Simulation summary

PBE gives the neutral point defect Si_Sn in orthorhombic SnSi2Ge3 in No. 44 (30-site supercell, all Δμ = 0 relative to the elemental phases) a defect formation enthalpy ΔHf of -0.24 eV. PET-MAD-S 1.6 (machine-learned potential) gives a neutral Ga-on-As antisite (site 3 of 4) in GaAl4As4Sb in R3m (40-atom cell, from the pure elements) a defect formation enthalpy ΔHf of 2.76 eV. PW91 gives a neutral F vacancy (site 1 of 3) in Mg3FeF8 in Cmmm (24-atom cell, from the pure elements) (remark: doubtful: it includes the strain energy of another functional's geometry) a defect formation enthalpy ΔHf of 5.77 eV. r2SCAN gives the neutral point defect Va_Mn in spinel MnRh2O4 (28-site supercell, all Δμ = 0 relative to the elemental phases) a defect formation enthalpy ΔHf of 4.02 eV. r2SCAN+rVV10 gives a neutral Ti-on-Zr antisite in Zr2Ti3N5 in C2/m (30-atom cell, from the pure elements) (remark: doubtful: it includes the strain energy of another functional's geometry) a defect formation enthalpy ΔHf of 0.05 eV. PBEsol predicts that the neutral point defect Ag_Li (next to 4 Ag and 4 Li) in cubic Li2AgIn in No. 216 (32-site supercell, all Δμ = 0 relative to the elemental phases) has a defect formation enthalpy ΔHf of 0.40 eV. SevenNet-l3i5+D3(BJ) (machine-learned potential) gives the neutral point defect Va_S (site 2 of 8) in trigonal ordered Hf0.5Zr0.5SnS4 in No. 156 (36-site supercell, all Δμ = 0 relative to the elemental phases) a defect formation enthalpy ΔHf of 1.64 eV. PBEsol predicts that the neutral point defect Va_O (site 1 of 2) in tetragonal ordered Hf0.75Zr0.25O2 in No. 121 (24-site supercell, all Δμ = 0 relative to the elemental phases) has a defect formation enthalpy ΔHf of 6.17 eV. PBE+D3(BJ) gives the neutral point defect H_i in monoclinic Si2CO6 in No. 5 (36-site supercell, all Δμ = 0 relative to the elemental phases) (remark: doubtful: it includes the strain energy of another functional's geometry) a defect formation enthalpy ΔHf of 2.23 eV. PET-OMat-S (machine-learned potential) gives the neutral point defect N_i in hexagonal Ti6SeS5 in No. 187 (36-site supercell, all Δμ = 0 relative to the elemental phases) a defect formation enthalpy ΔHf of 1.20 eV. PBE predicts that the neutral point defect O_i in rhombohedral ordered In0.5Ga0.5AlO3 in No. 146 (40-site supercell, all Δμ = 0 relative to the elemental phases) (remark: doubtful: it includes the strain energy of another functional's geometry) has a defect formation enthalpy ΔHf of 2.96 eV. LDA gives the neutral point defect Se_S (site 1 of 5) in trigonal Sn3S5Se in No. 156 (36-site supercell, all Δμ = 0 relative to the elemental phases) (remark: doubtful: it includes the strain energy of another functional's geometry) a defect formation enthalpy ΔHf of 0.32 eV.